DFT results

r2SCAN run on Ba2NBr [No. 166] finished: atomic volume = 29.3 Å^3/atom
PBEsol run on Sc2Ti4O11 [No. 12] finished: lowest optical-branch frequency at the BZ center (negative for an imaginary mode) = 107.4 1/cm, orientationally averaged electronic relative permittivity εr,∞ = 5.757, static refractive index n(0) averaged over directions = 2.399
revM11 run on In3Al3Sb2As4 [P3m1], at 3 GPa finished: calculated minimum vertical band gap = 5.229 eV
MACE-MPA-0 (machine-learned potential) run on InGaS2Se [No. 8], +2.25% isotropic strain within the (001) plane finished: strain energy per atom = 4.379 meV per atom, ⟨σ∥⟩ (tension positive) = 1.155 GPa